Hf2S10Ti2Zr, atomically thin sheet, uniaxially strained in-plane by +1%, normal to a shortest lattice vector by HSE06 -> computed band gap 1.42 eV